Q: What does r²SCAN+rVV10 give for monoclinic Fr5O6At [C2/m, monoclinic]?
A: The electron mass (at 6° from c) is 0.41 m_e, the electron mass (at 6° from the normal to the bc plane) is 0.45 m_e and the electron mass (along b) is 0.50 m_e.

Q: What does r²SCAN+rVV10 give for triclinic C8H14N4O [P-1, triclinic]?
A: The electron mass (at 18° from [1−10]) is 3.4 m_e and the electron mass (at 15° from [101]) is 4.8 m_e.

Q: What does r²SCAN+rVV10 give for triclinic C2H8N4O4S2 [P-1, triclinic]?
A: The electron mass (at 8° from a) is 1.1 m_e, the electron mass (at 19° from the normal to the ab plane) is 2.3 m_e and the electron mass (at 16° from the normal to the ac plane) is 5.7 m_e.

Q: What does r²SCAN+rVV10 give for monoclinic NaH2ICl8 [C2/m, monoclinic]?
A: The electron mass (along b) is 1.0 m_e, the electron mass (at 20° from the normal to the ab plane) is 3.5 m_e and the electron mass (at 20° from a) is 5.5 m_e.